DFT results

With HSE, we obtain for a (010) film of KLi2Sb (about 14 Å thick (on the ordered crystal's own axes), with In for the outermost Li) a theoretical band gap of 1.03 eV.
Calculations on the (110) surface of ReGaSi (space group P4/nmm) (4.5 Å film) with HSE yield a theoretical band gap of 0.00 eV.
With GGA-PBEsol, we obtain for Au6Ag2In (010) (space group C2/m, no. 12) (8.3 Å film) a theoretical band gap of 0.00 eV.
Calculations on the (110) surface of Sr2PdAg (space group Fm-3m) (7.9 Å film) with rev-vdW-DF2 yield a theoretical band gap of 0.00 eV.